Crystal & Space group & Case & Method & Remark & Result \\
\hline
MoN$_2$ & P$\bar{6}$m2 & - & r2SCAN & - & lowest zone-centre optic mode frequency (negative when imaginary) 572.1 cm^-1; lattice thermal conductivity at 300 K, averaged over x, y and z 152.8 W m-1 K-1; κ$_L$ (⊥ c, 300 K) 143.0 W m-1 K-1; κ$_l$,avg (300 K, no isotope scattering) 208.7 W m-1 K-1 \\
Y$_2$N & R$\bar{3}$m & constrained to the In$_2$N lattice & PET-MAD-S 1.6 (machine-learned potential) & - & lowest zone-centre optic mode frequency (negative when imaginary) 20.48 cm^-1 \\
LiSbS & C2/m & external pressure of 3 GPa & r2SCAN & - & lowest zone-centre optic mode frequency (negative when imaginary) 66.79 cm^-1 \\
VAg2 & Cmcm & - & r2SCAN & not the ground state; doubtful & lowest zone-centre optic mode frequency (negative when imaginary) 74.37 cm^-1 \\
MgGeP$_2$ & I$\bar{4}$2d & +0.75% [100]/[001] shear strain & r2SCAN & - & lowest zone-centre optic mode frequency (negative when imaginary) 114.8 cm^-1 \\
VBiSrBaO$_6$ & R3 & - & HSE06 & - & lowest zone-centre optic mode frequency (negative when imaginary) 96.13 cm^-1 \\
Hg$_2$Cd$_2$MgSe$_5$ & Imm2 & - & PET-OMAD-S (machine-learned potential) & - & lowest zone-centre optic mode frequency (negative when imaginary) 18.58 cm^-1; lattice thermal conductivity at 300 K, averaged over x, y and z 0.903 W m-1 K-1; κ$_l$,avg (300 K, no isotope scattering) 0.909 W m-1 K-1 \\
MgZn2Cl6 & C2/m & on the lattice of MgCd2Cl6 & HSE06+D3(BJ) & - & lowest zone-centre optic mode frequency (negative when imaginary) 56.74 cm^-1 \\
HgAg$_2$GeS$_2$Te$_2$ & C2 & -4.5% uniaxial deformation along [010], cell otherwise fixed & r2SCAN & - & lowest zone-centre optic mode frequency (negative when imaginary) 23.39 cm^-1 \\
γ-Mg$_2$GeO$_4$ & - & external pressure of 6 GPa & rigid-ion Morse (force field) & - & lowest zone-centre optic mode frequency (negative when imaginary) 201.3 cm^-1 \\
W2Ta & Cmmm & - & HSEsol & - & lowest zone-centre optic mode frequency (negative when imaginary) 125.2 cm^-1 \\
AuHfSc$_2$ & P4/mmm & constrained to the Sc$_2$HfCu lattice & MACE-MPA-0 (machine-learned potential) & - & lowest zone-centre optic mode frequency (negative when imaginary) 81.55 cm^-1 \\
Ga$_4$Ti$_2$Lu & I4/mmm & +3.6% uniaxial deformation along [001], cell otherwise fixed & r2SCAN & - & lowest zone-centre optic mode frequency (negative when imaginary) 62.31 cm^-1 \\
Zn$_2$Ge$_2$P$_3$Sb & C2 & uniaxially strained by -1.2% along [010] & PBEsol & - & lowest zone-centre optic mode frequency (negative when imaginary) 73.42 cm^-1 \\
ScGeSbTe4 & R3m & +1.5% biaxial strain in the (0001) plane & rVV10 & - & lowest zone-centre optic mode frequency (negative when imaginary) 33.25 cm^-1 \\
α-Bi2SeO5 & Aem2 & - & PET-OMat-S+D3(BJ) (machine-learned potential) & - & lowest zone-centre optic mode frequency (negative when imaginary) -27.05 cm^-1 \\
In$_3$AuAs$_2$Te$_2$ & P$\bar{4}$m2 & - & PBEsol & - & lowest zone-centre optic mode frequency (negative when imaginary) 20.35 cm^-1 \\
GaCuPtMg & F$\bar{4}$3m & - & rVV10+SOC & - & lowest zone-centre optic mode frequency (negative when imaginary) 88.68 cm^-1 \\
CsAgBr2 & R-3m & on the lattice of RbAgBr2 & PBEsol & - & lowest zone-centre optic mode frequency (negative when imaginary) 61.30 cm^-1; average high-frequency dielectric constant 4.194; polarization-averaged long-wavelength refractive index 2.048; optical birefringence (extraordinary minus ordinary) -0.096 \\
SnNb$_8$ & Fmmm & - & PBEsol & - & lowest zone-centre optic mode frequency (negative when imaginary) 81.40 cm^-1 \\
Ru$_2$LiSi & Fm$\bar{3}$m & constrained to the LiCo$_2$Si lattice & HSE06 & - & lowest zone-centre optic mode frequency (negative when imaginary) 264.3 cm^-1 \\
Nb$_7$Ta$_2$ & C2/m & +2% biaxial strain parallel to (100) & r2SCAN & - & lowest zone-centre optic mode frequency (negative when imaginary) 56.12 cm^-1 \\
CuAg$_2$Pt$_3$ & P$\bar{3}$m1 & - & EAM (force field) & - & lowest zone-centre optic mode frequency (negative when imaginary) 34.27 cm^-1 \\
VGaO$_4$ & Cmcm & - & HSE06 & - & lowest zone-centre optic mode frequency (negative when imaginary) 157.5 cm^-1 \\
Sr2ScNbO6 & Fm-3m & - & MACE-MPA-0 (machine-learned potential) & - & lowest zone-centre optic mode frequency (negative when imaginary) -151.0 cm^-1 \\
NiAs-type TiS & - & -1.6% biaxial strain parallel to (10$\bar{1}$0) & LDA & - & lowest zone-centre optic mode frequency (negative when imaginary) 269.2 cm^-1 \\
rock-salt ZnO & Fm$\bar{3}$m & uniaxially strained by +0.5% along [001] & r2SCAN & - & lowest zone-centre optic mode frequency (negative when imaginary) 222.8 cm^-1 \\
CaNiRuSi2 & I-4m2 & on the lattice of CaPdRuSi2 & PBEsol & - & lowest zone-centre optic mode frequency (negative when imaginary) 172.3 cm^-1 \\
Pb3CdSe4 & C2/m & -2.25% biaxial strain in the (010) plane & r2SCAN & - & lowest zone-centre optic mode frequency (negative when imaginary) 45.26 cm^-1 \\
Ba$_2$GeTe$_2$F$_2$ & P$\bar{4}$m2 & - & PET-MAD-S 1.6 (machine-learned potential) & - & lowest zone-centre optic mode frequency (negative when imaginary) 34.30 cm^-1 \\
Y$_2$BaO$_4$ & Fd$\bar{3}$m & - & PBEsol & - & lowest zone-centre optic mode frequency (negative when imaginary) 108.0 cm^-1; average high-frequency dielectric constant 3.986; polarization-averaged long-wavelength refractive index 1.996; optical birefringence (extraordinary minus ordinary) 0.000 \\
ordered HfSe$_{0.5}$S$_{0.5}$ & Imma & - & BEEF-vdW & - & lowest zone-centre optic mode frequency (negative when imaginary) -83.94 cm^-1 \\